{"formula": "cubic In₂O₃", "case": "defect pair of interstitial H and interstitial O, charge 0, spin 1/2, about C1 symmetry, nucleus: H with 1 O at 0.98 Å, part of the defect, 3.44 Å from the atom with the most spin", "xc": "DD-PBE0 on HSE06 geometries", "remark": "this charge is never the stable one", "A_iso(¹H) [MHz]": 0.74, "¹H dipolar hyperfine coupling T (A∥ = a_iso + 2T) [MHz]": 1.74, "integrated spin magnetization in the atom's Voronoi volume [electrons]": 0.001}
{"formula": "alpha-quartz SiO₂", "sg": "P3₂21, No. 154", "case": "defect pair of substitutional P on the Si site and interstitial H, charge +1, spin 1/2, about C1 symmetry, nucleus: H with 1 O at 0.96 Å, part of the defect, 3.22 Å from the atom with the most spin", "xc": "HSE06 hybrid DFT", "remark": "this charge is never the stable one", "A_iso(¹H) [MHz]": -0.02, "¹H dipolar hyperfine coupling T (A∥ = a_iso + 2T) [MHz]": 1.31, "integrated spin magnetization in the atom's Voronoi volume [electrons]": 0.001}
{"formula": "c-Si", "case": "defect pair of a lattice vacancy and interstitial H, charge 0, spin 1/2, about Cs symmetry, nucleus: H with 1 Si at 1.49 Å, part of the defect, 2.85 Å from the atom with the most spin", "xc": "DD-PBE0 on HSE06 geometries", "A_iso(¹H) [MHz]": 1.20, "¹H dipolar hyperfine coupling T (A∥ = a_iso + 2T) [MHz]": 3.56, "integrated spin magnetization in the atom's Voronoi volume [electrons]": 0.046}
{"formula": "4H-SiC", "sg": "P6₃mc, No. 186", "case": "defect pair of interstitial H and interstitial H, 4H polytype, charge -1, spin 1/2, about C1 symmetry, nucleus: H with 3 Si at 1.90 to 1.97 Å and 3 C at 2.00 to 2.12 Å, part of the defect and with the most spin", "xc": "HSE06 hybrid DFT", "remark": "this charge is never the stable one", "A_iso(¹H) [MHz]": 1004, "¹H dipolar hyperfine coupling T (A∥ = a_iso + 2T) [MHz]": -0.76, "integrated spin magnetization in the atom's Voronoi volume [electrons]": 0.462, "s-orbital spin population in the atom's PAW sphere [electrons]": 0.262, "local p-channel spin population (PAW-sphere projection) [electrons]": 0.002}
{"formula": "monoclinic HfO₂", "sg": "P2₁/c, No. 14", "case": "defect pair of substitutional Ti on the Hf site and interstitial H, charge 0, spin 1/2, about C1 symmetry, nucleus: H with 1 O at 0.99 Å and 1 Ti at 2.20 Å, part of the defect, 2.2 Å from the atom with the most spin", "xc": "HSE06 hybrid DFT", "A_iso(¹H) [MHz]": 5.30, "¹H dipolar hyperfine coupling T (A∥ = a_iso + 2T) [MHz]": 7.49, "integrated spin magnetization in the atom's Voronoi volume [electrons]": 0.013, "s-orbital spin population in the atom's PAW sphere [electrons]": 0.001}
{"formula": "rutile GeO2", "sg": "P42/mnm", "case": "vacancy of Ge next to interstitial H, charge -2, spin 1/2, about Cs symmetry, nucleus: H with 1 O at 0.98 Å, part of the defect, 2.95 Å from the atom with the most spin", "xc": "r²SCAN on HSE06 geometries", "A_iso(¹H) [MHz]": 0.03, "¹H dipolar hyperfine coupling T (A∥ = a_iso + 2T) [MHz]": 2.09, "integrated spin magnetization in the atom's Voronoi volume [electrons]": -0.001}
{"formula": "zincblende SiGe", "sg": "F4̄3m, No. 216", "case": "defect pair of a missing Si atom and interstitial H, an ordered alloy, charge -2, spin 1/2, about Cs symmetry, nucleus: H with 1 Ge at 1.54 Å, part of the defect, 2.69 Å from the atom with the most spin", "xc": "DD-PBE0 on HSE06 geometries", "A_iso(¹H) [MHz]": -1.05, "¹H dipolar hyperfine coupling T (A∥ = a_iso + 2T) [MHz]": -1.56, "integrated spin magnetization in the atom's Voronoi volume [electrons]": 0.028}
{"formula": "A-La₂O₃", "case": "interstitial H, charge 0, spin 1/2, about D3d symmetry, nucleus: H with 6 O at 2.47 Å and 6 La at 2.74 to 2.75 Å, part of the defect and with the most spin", "xc": "DD-PBE0 on HSE06 geometries", "remark": "this charge is never the stable one", "A_iso(¹H) [MHz]": 1145, "¹H dipolar hyperfine coupling T (A∥ = a_iso + 2T) [MHz]": 2.40, "integrated spin magnetization in the atom's Voronoi volume [electrons]": 0.646}
{"formula": "wurtzite GaN", "case": "defect pair of a missing Ga atom and interstitial H, charge +1, spin 3/2, about Cs symmetry, nucleus: H with 1 N at 1.02 Å, part of the defect, 2.7 Å from the atom with the most spin", "xc": "r²SCAN on HSE06 geometries", "remark": "a state with opposed spins is lower; the ground state is unsure", "A_iso(¹H) [MHz]": 0.47, "¹H dipolar hyperfine coupling T (A∥ = a_iso + 2T) [MHz]": 1.69, "integrated spin magnetization in the atom's Voronoi volume [electrons]": 0.034}
{"formula": "corundum (Al₂O₃)", "case": "defect pair of a missing Al atom and interstitial H, charge -1, spin 1/2, about C1 symmetry, nucleus: H with 1 O at 0.98 Å, part of the defect, 2.49 Å from the atom with the most spin", "xc": "PBEsol on HSE06 geometries", "A_iso(¹H) [MHz]": -0.01, "¹H dipolar hyperfine coupling T (A∥ = a_iso + 2T) [MHz]": 3.13, "integrated spin magnetization in the atom's Voronoi volume [electrons]": 0.003}
{"formula": "cubic diamond (C)", "case": "defect pair of a lattice vacancy and interstitial H, charge -1, spin 1, about C3v symmetry, nucleus: H with 1 C at 1.07 Å, part of the defect, 1.95 Å from the atom with the most spin", "xc": "PBEsol on HSE06 geometries", "A_iso(¹H) [MHz]": 0.05, "¹H dipolar hyperfine coupling T (A∥ = a_iso + 2T) [MHz]": -0.25, "integrated spin magnetization in the atom's Voronoi volume [electrons]": 0.097}
{"formula": "hafnon (HfSiO₄)", "case": "defect pair of a missing O atom and interstitial H, charge -2, spin 1/2, about C1 symmetry, nucleus: H with 2 Hf at 1.86 to 2.02 Å, 1 Si at 2.01 Å and 1 O at 2.11 Å, part of the defect, 1.86 Å from the atom with the most spin", "xc": "PBEsol on HSE06 geometries", "A_iso(¹H) [MHz]": -8.03, "¹H dipolar hyperfine coupling T (A∥ = a_iso + 2T) [MHz]": -5.40, "integrated spin magnetization in the atom's Voronoi volume [electrons]": 0.114}
{"formula": "zincblende GaAs", "sg": "F4̄3m, No. 216", "case": "defect pair of a missing Ga atom and interstitial H, charge 0, spin 1, about Cs symmetry, nucleus: H with 1 As at 1.51 Å, part of the defect, 2.95 Å from the atom with the most spin", "xc": "r²SCAN on HSE06 geometries", "remark": "the ground state is unsure", "A_iso(¹H) [MHz]": 1.65, "¹H dipolar hyperfine coupling T (A∥ = a_iso + 2T) [MHz]": 0.68, "integrated spin magnetization in the atom's Voronoi volume [electrons]": 0.034}
{"formula": "HfZrO₄", "sg": "Pc, No. 7", "case": "defect pair of interstitial H and interstitial H, polar orthorhombic phase, Hf and Zr in alternate (001) planes, charge -1, spin 1/2, about C1 symmetry, nucleus: H with 1 H at 0.82 Å, 1 Hf at 2.18 Å and 2 Zr at 2.22 to 2.48 Å, part of the defect, 2.63 Å from the atom with the most spin", "xc": "DD-PBE0 on HSE06 geometries", "remark": "this charge is never the stable one", "A_iso(¹H) [MHz]": 84.0, "¹H dipolar hyperfine coupling T (A∥ = a_iso + 2T) [MHz]": 9.95, "integrated spin magnetization in the atom's Voronoi volume [electrons]": 0.139}
{"formula": "beta-Si₃N₄", "sg": "P6₃/m, No. 176", "case": "defect pair of substitutional Ti on the Si site and interstitial H, charge -2, spin 1/2, about Cs symmetry, nucleus: H with 2 Si at 1.75 Å and 1 Ti at 1.78 Å, part of the defect, 1.78 Å from the atom with the most spin", "xc": "r²SCAN on HSE06 geometries", "A_iso(¹H) [MHz]": -15.8, "¹H dipolar hyperfine coupling T (A∥ = a_iso + 2T) [MHz]": 10.5, "integrated spin magnetization in the atom's Voronoi volume [electrons]": 0.013}
{"formula": "h-BN", "sg": "P6₃/mmc, No. 194", "case": "defect pair of a missing B atom and interstitial H, at the measured lattice, charge -1, spin 1/2, about C2v symmetry, nucleus: H with 1 N at 1.02 Å, part of the defect, 1.87 Å from the atom with the most spin", "xc": "HSE06 hybrid DFT", "A_iso(¹H) [MHz]": 0.79, "¹H dipolar hyperfine coupling T (A∥ = a_iso + 2T) [MHz]": -7.82, "integrated spin magnetization in the atom's Voronoi volume [electrons]": 0.022, "local p-channel spin population (PAW-sphere projection) [electrons]": -0.001}